Computed values

crystal, symmetry, case, theory, remark, result
(0001) trigonal TaNb2Ru9 surface, P-3m1, 13.3 Å thick, DFT-PBEsol, -, DOS within ~0.2 eV of EF 1.030 states/eV per atom
(110) cubic Ru2FePb surface, Fm-3m, 4.4 Å thick, DFT-r2SCAN, -, DOS within ~0.2 eV of EF 0.543 states/eV per atom; spin polarization around the Fermi energy -2.03 %; largest on-site spin moment 3.210 μ_B
(100) D022 NbNi3 surface, -, 5.4 Å thick, DFT-PBEsol, -, DOS within ~0.2 eV of EF 1.165 states/eV per atom
(001) orthorhombic scandium monogermanide surface, Cmcm, 16.8 Å thick, DFT (LDA), -, DOS within ~0.2 eV of EF 0.542 states/eV per atom
(001) CrB-type calcium monosilicide surface, Cmcm, 3.9 Å thick, PBE+D3(BJ), -, DOS within ~0.2 eV of EF 1.231 states/eV per atom
ZrHfSi2, P21/m, "(010) surface, 5.6 Å film", DFT-r2SCAN, -, DOS within ~0.2 eV of EF 0.348 states/eV per atom
(11-20) rhombohedral AlTaCSi surface, R3m, 4.5 Å thick, AM05, -, DOS within ~0.2 eV of EF 0.445 states/eV per atom
CeSn3, -, "thin film exposing the (111) face, t ≈ 8 Å, outermost Ce atoms replaced with La", DFT-PBEsol, -, DOS within ~0.2 eV of EF 1.014 states/eV per atom; spin polarization around the Fermi energy 50.57 %; largest on-site spin moment 0.663 μ_B
hexagonal tantalum disilicide, -, -, DFT-PBEsol, -, DOS within ~0.2 eV of EF 0.368 states/eV per atom
cobalt monoboride, -, "thin film exposing the (010) face, ~11 Å thick", rSCAN, -, DOS within ~0.2 eV of EF 0.495 states/eV per atom
(010) monoclinic NiCuAl2 surface, Cm, 5.8 Å thick, DFT-r2SCAN, -, DOS within ~0.2 eV of EF 0.484 states/eV per atom
AuCuSn2, P-3m1, "(10-10) surface, 11.0 Å film", DFT-PBEsol, -, DOS within ~0.2 eV of EF 0.468 states/eV per atom
Mn2Sb, P4/nmm, "(100) surface, 7.7 Å film", DFT-r2SCAN, "not the ground state; doubtful: the cells may differ in a second way, such as a distortion that only some of them made, so their differences needn't come from the stated change", DOS within ~0.2 eV of EF 0.595 states/eV per atom; spin polarization around the Fermi energy -19.35 %; largest on-site spin moment 3.808 μ_B
(010) monoclinic NiCuAl surface, Cm, 5.5 Å thick, DFT-r2SCAN, -, DOS within ~0.2 eV of EF 0.495 states/eV per atom
PtCu, -, "thin film exposing the (11-20) face, slab thickness ca. 10 Å, Miller indices {110} in the underlying cubic lattice, Ag substitution at the outermost Cu positions", DFT-PBEsol, -, DOS within ~0.2 eV of EF 0.625 states/eV per atom
(0001) trigonal LiAg2 surface, P-3m1, 6.8 Å thick, rSCAN, -, DOS within ~0.2 eV of EF 0.301 states/eV per atom